DFT results

Q: What does rev-vdW-DF2 give for 2H-WS₂ (P6₃/mmc, No. 194)?
A: The theoretical density is 7.61 g/cm³ and the energy above the convex hull of competing phases is -893 meV per atom.
Experiment gives WS2 (P63/mmc) a density of 7.5 g/cm³ (hexagonal, 298 K).

Q: What does an optimally tuned hybrid (PBE-based) give for TiSnO₄ (P4̄2₁m, No. 113)?
A: The tuned percentage of short-range HF exchange is 23.8 % and the Wannier spread Ω of the orbital used for tuning is 0.99 Å².

Q: What does the study of adsorption in HSE06 (starting from r²SCAN's structures) give for the (011̄2) surface plane of Mg₂AlCr₃S₈ (R3̄m, No. 166)?
A: The adsorption energy E_ads of C at the HSE06 level is 5.03 eV.

Task: estimate the r²SCAN+rVV10 result for the (010) surface plane of Sc₃SbTe₂ (Immm, No. 71).
Answer: surface energy 0.59 J m⁻²